Calculated properties

## Na4Ca2MgGe2N6 (C2/m), temperature: 300, mass of: Ge, mass: 28.1
Boltzmann equation in r2SCAN, with Ge's mass set to 28.1 results
wave-like tunneling fraction of the lattice thermal conductivity at 300 K from the Boltzmann transport equation in r2SCAN with the mass of one element altered: 15.00 %
relative weight of four-phonon processes in the scattering of heat-conducting phonons at 300 K after changing the mass of one atomic species (r2SCAN Boltzmann transport): 8.0 %
phonon MFP at 50% κL accumulation at 300 K from the r2SCAN BTE with the atomic mass of one element modified: 16.3 nm
lattice thermal conductivity along the a axis at 300 K from the Boltzmann transport equation in r2SCAN with the atomic mass of one element changed: 5.10 W m-1 K-1
b-direction κph at 300 K from the Peierls–Boltzmann equation at the r²SCAN level, with one element assigned a different atomic mass: 3.64 W m-1 K-1
lattice thermal conductivity along the c axis at 300 K (BTE, r2SCAN, one element's mass modified): 4.95 W m-1 K-1

## Ag2InGaTe4 (I-4), temperature: 300, mass of: Ag, mass: 63.5
Boltzmann equation in r2SCAN+rVV10, with Ag's mass set to 63.5 results
wave-like tunneling fraction of the lattice thermal conductivity at 300 K from the Boltzmann transport equation in r2SCAN with the mass of one element altered: 5.11 %
relative weight of four-phonon processes in the scattering of heat-conducting phonons at 300 K after changing the mass of one atomic species (r2SCAN Boltzmann transport): 28.2 %
phonon MFP at 50% κL accumulation at 300 K from the r2SCAN BTE with the atomic mass of one element modified: 46.8 nm
lattice thermal conductivity along the a axis at 300 K from the Boltzmann transport equation in r2SCAN with the atomic mass of one element changed: 1.89 W m-1 K-1
b-direction κph at 300 K from the Peierls–Boltzmann equation at the r²SCAN level, with one element assigned a different atomic mass: 1.89 W m-1 K-1
lattice thermal conductivity along the c axis at 300 K (BTE, r2SCAN, one element's mass modified): 1.74 W m-1 K-1

## double perovskite Sr2ScNbO6 (P21/c), temperature: 300, mass of: Sc, mass: 167.3
Boltzmann equation in r2SCAN, with Sc's mass set to 167.3 results
wave-like tunneling fraction of the lattice thermal conductivity at 300 K from the Boltzmann transport equation in r2SCAN with the mass of one element altered: 16.00 %
relative weight of four-phonon processes in the scattering of heat-conducting phonons at 300 K after changing the mass of one atomic species (r2SCAN Boltzmann transport): 13.0 %
phonon MFP at 50% κL accumulation at 300 K from the r2SCAN BTE with the atomic mass of one element modified: 14.8 nm
lattice thermal conductivity along the a axis at 300 K from the Boltzmann transport equation in r2SCAN with the atomic mass of one element changed: 3.27 W m-1 K-1
b-direction κph at 300 K from the Peierls–Boltzmann equation at the r²SCAN level, with one element assigned a different atomic mass: 3.43 W m-1 K-1
lattice thermal conductivity along the c axis at 300 K (BTE, r2SCAN, one element's mass modified): 3.22 W m-1 K-1

## Cu2SiSeS2 (Imm2), temperature: 300, mass of: Se, mass: 127.6
Boltzmann equation in r2SCAN, with Se's mass set to 127.6 results
wave-like tunneling fraction of the lattice thermal conductivity at 300 K from the Boltzmann transport equation in r2SCAN with the mass of one element altered: 2.05 %
relative weight of four-phonon processes in the scattering of heat-conducting phonons at 300 K after changing the mass of one atomic species (r2SCAN Boltzmann transport): 14.5 %
phonon MFP at 50% κL accumulation at 300 K from the r2SCAN BTE with the atomic mass of one element modified: 110.8 nm
lattice thermal conductivity along the a axis at 300 K from the Boltzmann transport equation in r2SCAN with the atomic mass of one element changed: 6.59 W m-1 K-1
b-direction κph at 300 K from the Peierls–Boltzmann equation at the r²SCAN level, with one element assigned a different atomic mass: 4.55 W m-1 K-1
lattice thermal conductivity along the c axis at 300 K (BTE, r2SCAN, one element's mass modified): 4.02 W m-1 K-1

## PbS2 (P-3m1), temperature: 300, mass of: Pb, mass: 118.7
Boltzmann equation in r2SCAN+rVV10, with Pb's mass set to 118.7 results
wave-like tunneling fraction of the lattice thermal conductivity at 300 K from the Boltzmann transport equation in r2SCAN with the mass of one element altered: 2.00 %
relative weight of four-phonon processes in the scattering of heat-conducting phonons at 300 K after changing the mass of one atomic species (r2SCAN Boltzmann transport): 6.0 %
phonon MFP at 50% κL accumulation at 300 K from the r2SCAN BTE with the atomic mass of one element modified: 22.3 nm
lattice thermal conductivity along the a axis at 300 K from the Boltzmann transport equation in r2SCAN with the atomic mass of one element changed: 6.25 W m-1 K-1
b-direction κph at 300 K from the Peierls–Boltzmann equation at the r²SCAN level, with one element assigned a different atomic mass: 6.25 W m-1 K-1
lattice thermal conductivity along the c axis at 300 K (BTE, r2SCAN, one element's mass modified): 1.52 W m-1 K-1

## B20 OsSi, temperature: 300, grain: 50, mass of: Os, mass: 101.1
Boltzmann equation in r2SCAN, with Os's mass set to 101.1 results
wave-like tunneling fraction of the lattice thermal conductivity at 300 K from the Boltzmann transport equation in r2SCAN with the mass of one element altered: 0.60 %
relative weight of four-phonon processes in the scattering of heat-conducting phonons at 300 K after changing the mass of one atomic species (r2SCAN Boltzmann transport): 4.0 %
phonon MFP at 50% κL accumulation at 300 K from the r2SCAN BTE with the atomic mass of one element modified: 52.3 nm
lattice thermal conductivity along the a axis at 300 K from the Boltzmann transport equation in r2SCAN with the atomic mass of one element changed: 19.77 W m-1 K-1
b-direction κph at 300 K from the Peierls–Boltzmann equation at the r²SCAN level, with one element assigned a different atomic mass: 19.77 W m-1 K-1
lattice thermal conductivity along the c axis at 300 K (BTE, r2SCAN, one element's mass modified): 19.77 W m-1 K-1

## Bi2Se3 (R-3m), temperature: 300, mass of: Se, mass: 127.6
Boltzmann equation in r2SCAN+rVV10, with Se's mass set to 127.6 results
wave-like tunneling fraction of the lattice thermal conductivity at 300 K from the Boltzmann transport equation in r2SCAN with the mass of one element altered: 6.00 %
relative weight of four-phonon processes in the scattering of heat-conducting phonons at 300 K after changing the mass of one atomic species (r2SCAN Boltzmann transport): 8.0 %
phonon MFP at 50% κL accumulation at 300 K from the r2SCAN BTE with the atomic mass of one element modified: 24.0 nm
lattice thermal conductivity along the a axis at 300 K from the Boltzmann transport equation in r2SCAN with the atomic mass of one element changed: 2.51 W m-1 K-1
b-direction κph at 300 K from the Peierls–Boltzmann equation at the r²SCAN level, with one element assigned a different atomic mass: 2.51 W m-1 K-1
lattice thermal conductivity along the c axis at 300 K (BTE, r2SCAN, one element's mass modified): 0.69 W m-1 K-1

## NaSb3O4Cl2 (Amm2), temperature: 300, mass of: Cl, mass: 127.0
Boltzmann equation in r2SCAN+rVV10, with Cl's mass set to 127 results
wave-like tunneling fraction of the lattice thermal conductivity at 300 K from the Boltzmann transport equation in r2SCAN with the mass of one element altered: 12.23 %
relative weight of four-phonon processes in the scattering of heat-conducting phonons at 300 K after changing the mass of one atomic species (r2SCAN Boltzmann transport): 14.2 %
phonon MFP at 50% κL accumulation at 300 K from the r2SCAN BTE with the atomic mass of one element modified: 11.4 nm
lattice thermal conductivity along the a axis at 300 K from the Boltzmann transport equation in r2SCAN with the atomic mass of one element changed: 3.12 W m-1 K-1
b-direction κph at 300 K from the Peierls–Boltzmann equation at the r²SCAN level, with one element assigned a different atomic mass: 3.05 W m-1 K-1
lattice thermal conductivity along the c axis at 300 K (BTE, r2SCAN, one element's mass modified): 1.28 W m-1 K-1

## Ga2GeS (I-42d), temperature: 300, mass of: S, mass: 79.0
Boltzmann equation in r2SCAN+rVV10, with S's mass set to 79 results
wave-like tunneling fraction of the lattice thermal conductivity at 300 K from the Boltzmann transport equation in r2SCAN with the mass of one element altered: 1.79 %
relative weight of four-phonon processes in the scattering of heat-conducting phonons at 300 K after changing the mass of one atomic species (r2SCAN Boltzmann transport): 8.8 %
phonon MFP at 50% κL accumulation at 300 K from the r2SCAN BTE with the atomic mass of one element modified: 85.8 nm
lattice thermal conductivity along the a axis at 300 K from the Boltzmann transport equation in r2SCAN with the atomic mass of one element changed: 10.68 W m-1 K-1
b-direction κph at 300 K from the Peierls–Boltzmann equation at the r²SCAN level, with one element assigned a different atomic mass: 10.68 W m-1 K-1
lattice thermal conductivity along the c axis at 300 K (BTE, r2SCAN, one element's mass modified): 10.14 W m-1 K-1

## Cu3VTe2Se2 (Cmm2), temperature: 300, mass of: V, mass: 180.9
Boltzmann equation in r2SCAN+rVV10, with V's mass set to 180.9 results
wave-like tunneling fraction of the lattice thermal conductivity at 300 K from the Boltzmann transport equation in r2SCAN with the mass of one element altered: 0.85 %
relative weight of four-phonon processes in the scattering of heat-conducting phonons at 300 K after changing the mass of one atomic species (r2SCAN Boltzmann transport): 8.2 %
phonon MFP at 50% κL accumulation at 300 K from the r2SCAN BTE with the atomic mass of one element modified: 110.4 nm
lattice thermal conductivity along the a axis at 300 K from the Boltzmann transport equation in r2SCAN with the atomic mass of one element changed: 6.24 W m-1 K-1
b-direction κph at 300 K from the Peierls–Boltzmann equation at the r²SCAN level, with one element assigned a different atomic mass: 5.81 W m-1 K-1
lattice thermal conductivity along the c axis at 300 K (BTE, r2SCAN, one element's mass modified): 5.50 W m-1 K-1

## MgSnAsP (I212121), temperature: 300, mass of: As, mass: 31.0
Boltzmann equation in r2SCAN, with As's mass set to 31 results
wave-like tunneling fraction of the lattice thermal conductivity at 300 K from the Boltzmann transport equation in r2SCAN with the mass of one element altered: 0.61 %
relative weight of four-phonon processes in the scattering of heat-conducting phonons at 300 K after changing the mass of one atomic species (r2SCAN Boltzmann transport): 8.5 %
phonon MFP at 50% κL accumulation at 300 K from the r2SCAN BTE with the atomic mass of one element modified: 242.4 nm
lattice thermal conductivity along the a axis at 300 K from the Boltzmann transport equation in r2SCAN with the atomic mass of one element changed: 15.34 W m-1 K-1
b-direction κph at 300 K from the Peierls–Boltzmann equation at the r²SCAN level, with one element assigned a different atomic mass: 16.16 W m-1 K-1
lattice thermal conductivity along the c axis at 300 K (BTE, r2SCAN, one element's mass modified): 17.76 W m-1 K-1

## Ba2Hf7O16 (R-3), temperature: 300, mass of: Ba, mass: 40.1
Boltzmann equation in r2SCAN, with Ba's mass set to 40.1 results
wave-like tunneling fraction of the lattice thermal conductivity at 300 K from the Boltzmann transport equation in r2SCAN with the mass of one element altered: 15.07 %
relative weight of four-phonon processes in the scattering of heat-conducting phonons at 300 K after changing the mass of one atomic species (r2SCAN Boltzmann transport): 7.1 %
phonon MFP at 50% κL accumulation at 300 K from the r2SCAN BTE with the atomic mass of one element modified: 28.3 nm
lattice thermal conductivity along the a axis at 300 K from the Boltzmann transport equation in r2SCAN with the atomic mass of one element changed: 3.52 W m-1 K-1
b-direction κph at 300 K from the Peierls–Boltzmann equation at the r²SCAN level, with one element assigned a different atomic mass: 3.52 W m-1 K-1
lattice thermal conductivity along the c axis at 300 K (BTE, r2SCAN, one element's mass modified): 4.92 W m-1 K-1

## Sr3(BO3)P (P63/mmc), temperature: 300, mass of: Sr, mass: 40.1
Boltzmann equation in r2SCAN, with Sr's mass set to 40.1 results
wave-like tunneling fraction of the lattice thermal conductivity at 300 K from the Boltzmann transport equation in r2SCAN with the mass of one element altered: 5.91 %
relative weight of four-phonon processes in the scattering of heat-conducting phonons at 300 K after changing the mass of one atomic species (r2SCAN Boltzmann transport): 12.6 %
phonon MFP at 50% κL accumulation at 300 K from the r2SCAN BTE with the atomic mass of one element modified: 13.5 nm
lattice thermal conductivity along the a axis at 300 K from the Boltzmann transport equation in r2SCAN with the atomic mass of one element changed: 4.47 W m-1 K-1
b-direction κph at 300 K from the Peierls–Boltzmann equation at the r²SCAN level, with one element assigned a different atomic mass: 4.47 W m-1 K-1
lattice thermal conductivity along the c axis at 300 K (BTE, r2SCAN, one element's mass modified): 3.77 W m-1 K-1

## Ca3SbBO3 (P63/mmc), temperature: 300, mass of: Ca, mass: 87.6
Boltzmann equation in r2SCAN+rVV10, with Ca's mass set to 87.6 results
wave-like tunneling fraction of the lattice thermal conductivity at 300 K from the Boltzmann transport equation in r2SCAN with the mass of one element altered: 7.43 %
relative weight of four-phonon processes in the scattering of heat-conducting phonons at 300 K after changing the mass of one atomic species (r2SCAN Boltzmann transport): 10.9 %
phonon MFP at 50% κL accumulation at 300 K from the r2SCAN BTE with the atomic mass of one element modified: 18.7 nm
lattice thermal conductivity along the a axis at 300 K from the Boltzmann transport equation in r2SCAN with the atomic mass of one element changed: 2.39 W m-1 K-1
b-direction κph at 300 K from the Peierls–Boltzmann equation at the r²SCAN level, with one element assigned a different atomic mass: 2.39 W m-1 K-1
lattice thermal conductivity along the c axis at 300 K (BTE, r2SCAN, one element's mass modified): 2.85 W m-1 K-1

## ilmenite NaSbO3 (R-3), temperature: 300, mass of: Na, mass: 6.9
Boltzmann equation in r2SCAN+rVV10, with Na's mass set to 6.9 results
wave-like tunneling fraction of the lattice thermal conductivity at 300 K from the Boltzmann transport equation in r2SCAN with the mass of one element altered: 1.56 %
relative weight of four-phonon processes in the scattering of heat-conducting phonons at 300 K after changing the mass of one atomic species (r2SCAN Boltzmann transport): 6.2 %
phonon MFP at 50% κL accumulation at 300 K from the r2SCAN BTE with the atomic mass of one element modified: 50.8 nm
lattice thermal conductivity along the a axis at 300 K from the Boltzmann transport equation in r2SCAN with the atomic mass of one element changed: 20.17 W m-1 K-1
b-direction κph at 300 K from the Peierls–Boltzmann equation at the r²SCAN level, with one element assigned a different atomic mass: 20.17 W m-1 K-1
lattice thermal conductivity along the c axis at 300 K (BTE, r2SCAN, one element's mass modified): 4.55 W m-1 K-1

## MgAl2Te4 (I-4), temperature: 300, mass of: Al, mass: 127.6
Boltzmann equation in r2SCAN, with Al's mass set to 127.6 results
wave-like tunneling fraction of the lattice thermal conductivity at 300 K from the Boltzmann transport equation in r2SCAN with the mass of one element altered: 0.85 %
relative weight of four-phonon processes in the scattering of heat-conducting phonons at 300 K after changing the mass of one atomic species (r2SCAN Boltzmann transport): 8.6 %
phonon MFP at 50% κL accumulation at 300 K from the r2SCAN BTE with the atomic mass of one element modified: 100.1 nm
lattice thermal conductivity along the a axis at 300 K from the Boltzmann transport equation in r2SCAN with the atomic mass of one element changed: 3.84 W m-1 K-1
b-direction κph at 300 K from the Peierls–Boltzmann equation at the r²SCAN level, with one element assigned a different atomic mass: 3.84 W m-1 K-1
lattice thermal conductivity along the c axis at 300 K (BTE, r2SCAN, one element's mass modified): 5.57 W m-1 K-1

## ordered Sn0.75Si0.25O2 (Immm), temperature: 300, mass of: Si, mass: 72.6
Boltzmann equation in r2SCAN, with Si's mass set to 72.6 results
wave-like tunneling fraction of the lattice thermal conductivity at 300 K from the Boltzmann transport equation in r2SCAN with the mass of one element altered: 2.29 %
relative weight of four-phonon processes in the scattering of heat-conducting phonons at 300 K after changing the mass of one atomic species (r2SCAN Boltzmann transport): 6.9 %
phonon MFP at 50% κL accumulation at 300 K from the r2SCAN BTE with the atomic mass of one element modified: 51.2 nm
lattice thermal conductivity along the a axis at 300 K from the Boltzmann transport equation in r2SCAN with the atomic mass of one element changed: 25.52 W m-1 K-1
b-direction κph at 300 K from the Peierls–Boltzmann equation at the r²SCAN level, with one element assigned a different atomic mass: 14.84 W m-1 K-1
lattice thermal conductivity along the c axis at 300 K (BTE, r2SCAN, one element's mass modified): 18.48 W m-1 K-1

## Cu2ZnSiSeS3 (Cm), temperature: 300, mass of: Zn, mass: 200.6
Boltzmann equation in r2SCAN, with Zn's mass set to 200.6 results
wave-like tunneling fraction of the lattice thermal conductivity at 300 K from the Boltzmann transport equation in r2SCAN with the mass of one element altered: 1.67 %
relative weight of four-phonon processes in the scattering of heat-conducting phonons at 300 K after changing the mass of one atomic species (r2SCAN Boltzmann transport): 11.5 %
phonon MFP at 50% κL accumulation at 300 K from the r2SCAN BTE with the atomic mass of one element modified: 217.7 nm
lattice thermal conductivity along the a axis at 300 K from the Boltzmann transport equation in r2SCAN with the atomic mass of one element changed: 6.28 W m-1 K-1
b-direction κph at 300 K from the Peierls–Boltzmann equation at the r²SCAN level, with one element assigned a different atomic mass: 5.88 W m-1 K-1
lattice thermal conductivity along the c axis at 300 K (BTE, r2SCAN, one element's mass modified): 5.19 W m-1 K-1

## P2S3 (P21/c), temperature: 300, mass of: P, mass: 74.9
Boltzmann equation in r2SCAN+rVV10, with P's mass set to 74.9 results
wave-like tunneling fraction of the lattice thermal conductivity at 300 K from the Boltzmann transport equation in r2SCAN with the mass of one element altered: 2.96 %
relative weight of four-phonon processes in the scattering of heat-conducting phonons at 300 K after changing the mass of one atomic species (r2SCAN Boltzmann transport): 7.8 %
phonon MFP at 50% κL accumulation at 300 K from the r2SCAN BTE with the atomic mass of one element modified: 23.2 nm
lattice thermal conductivity along the a axis at 300 K from the Boltzmann transport equation in r2SCAN with the atomic mass of one element changed: 3.44 W m-1 K-1
b-direction κph at 300 K from the Peierls–Boltzmann equation at the r²SCAN level, with one element assigned a different atomic mass: 0.86 W m-1 K-1
lattice thermal conductivity along the c axis at 300 K (BTE, r2SCAN, one element's mass modified): 7.80 W m-1 K-1

## kyawthuite (BiSbO4), temperature: 300, mass of: Bi, mass: 121.8
Boltzmann equation in r2SCAN, with Bi's mass set to 121.8 results
wave-like tunneling fraction of the lattice thermal conductivity at 300 K from the Boltzmann transport equation in r2SCAN with the mass of one element altered: 3.75 %
relative weight of four-phonon processes in the scattering of heat-conducting phonons at 300 K after changing the mass of one atomic species (r2SCAN Boltzmann transport): 7.0 %
phonon MFP at 50% κL accumulation at 300 K from the r2SCAN BTE with the atomic mass of one element modified: 33.8 nm
lattice thermal conductivity along the a axis at 300 K from the Boltzmann transport equation in r2SCAN with the atomic mass of one element changed: 9.27 W m-1 K-1
b-direction κph at 300 K from the Peierls–Boltzmann equation at the r²SCAN level, with one element assigned a different atomic mass: 7.69 W m-1 K-1
lattice thermal conductivity along the c axis at 300 K (BTE, r2SCAN, one element's mass modified): 10.14 W m-1 K-1

## ordered Ga0.5Al0.5P (P-4m2), temperature: 300, mass of: Al, mass: 69.7
Boltzmann equation in r2SCAN, with Al's mass set to 69.7 results
wave-like tunneling fraction of the lattice thermal conductivity at 300 K from the Boltzmann transport equation in r2SCAN with the mass of one element altered: 0.04 %
relative weight of four-phonon processes in the scattering of heat-conducting phonons at 300 K after changing the mass of one atomic species (r2SCAN Boltzmann transport): 15.5 %
phonon MFP at 50% κL accumulation at 300 K from the r2SCAN BTE with the atomic mass of one element modified: 870.4 nm
lattice thermal conductivity along the a axis at 300 K from the Boltzmann transport equation in r2SCAN with the atomic mass of one element changed: 104.99 W m-1 K-1
b-direction κph at 300 K from the Peierls–Boltzmann equation at the r²SCAN level, with one element assigned a different atomic mass: 104.99 W m-1 K-1
lattice thermal conductivity along the c axis at 300 K (BTE, r2SCAN, one element's mass modified): 104.73 W m-1 K-1

## La(CN2)F (Cmcm), temperature: 300, mass of: F, mass: 1.0
Boltzmann equation in r2SCAN, with F's mass set to 1 results
wave-like tunneling fraction of the lattice thermal conductivity at 300 K from the Boltzmann transport equation in r2SCAN with the mass of one element altered: 3.27 %
relative weight of four-phonon processes in the scattering of heat-conducting phonons at 300 K after changing the mass of one atomic species (r2SCAN Boltzmann transport): 13.7 %
phonon MFP at 50% κL accumulation at 300 K from the r2SCAN BTE with the atomic mass of one element modified: 22.2 nm
lattice thermal conductivity along the a axis at 300 K from the Boltzmann transport equation in r2SCAN with the atomic mass of one element changed: 6.59 W m-1 K-1
b-direction κph at 300 K from the Peierls–Boltzmann equation at the r²SCAN level, with one element assigned a different atomic mass: 5.98 W m-1 K-1
lattice thermal conductivity along the c axis at 300 K (BTE, r2SCAN, one element's mass modified): 5.57 W m-1 K-1

## Y3InS6 (R3), temperature: 300, mass of: Y, mass: 45.0
Boltzmann equation in r2SCAN, with Y's mass set to 45 results
wave-like tunneling fraction of the lattice thermal conductivity at 300 K from the Boltzmann transport equation in r2SCAN with the mass of one element altered: 11.00 %
relative weight of four-phonon processes in the scattering of heat-conducting phonons at 300 K after changing the mass of one atomic species (r2SCAN Boltzmann transport): 6.0 %
phonon MFP at 50% κL accumulation at 300 K from the r2SCAN BTE with the atomic mass of one element modified: 40.9 nm
lattice thermal conductivity along the a axis at 300 K from the Boltzmann transport equation in r2SCAN with the atomic mass of one element changed: 2.55 W m-1 K-1
b-direction κph at 300 K from the Peierls–Boltzmann equation at the r²SCAN level, with one element assigned a different atomic mass: 2.55 W m-1 K-1
lattice thermal conductivity along the c axis at 300 K (BTE, r2SCAN, one element's mass modified): 2.84 W m-1 K-1

## Cu2AlBS4 (I-4), temperature: 300, mass of: Cu, mass: 27.0
Boltzmann equation in r2SCAN, with Cu's mass set to 27 results
wave-like tunneling fraction of the lattice thermal conductivity at 300 K from the Boltzmann transport equation in r2SCAN with the mass of one element altered: 1.87 %
relative weight of four-phonon processes in the scattering of heat-conducting phonons at 300 K after changing the mass of one atomic species (r2SCAN Boltzmann transport): 7.0 %
phonon MFP at 50% κL accumulation at 300 K from the r2SCAN BTE with the atomic mass of one element modified: 121.2 nm
lattice thermal conductivity along the a axis at 300 K from the Boltzmann transport equation in r2SCAN with the atomic mass of one element changed: 9.95 W m-1 K-1
b-direction κph at 300 K from the Peierls–Boltzmann equation at the r²SCAN level, with one element assigned a different atomic mass: 9.95 W m-1 K-1
lattice thermal conductivity along the c axis at 300 K (BTE, r2SCAN, one element's mass modified): 11.40 W m-1 K-1